Calculated properties

According to r2SCAN+rVV10, the reaction O-SiH2(NEt2)* + NH3 → O-SiH(NH2)(NEt2)* + H2 (co-reactant's ligand exchange; following O-H* + SiH2(NEt2)2 → O-SiH2(NEt2)* + HNEt2; the grafted Si is bonded to one O of the surface) on α-cristobalite SiO2(101) with a single-silanol density of 4.9 nm⁻² (1.63 nm² surface cell) has an imaginary wavenumber of the transition state (lower limit) of 636 1/cm.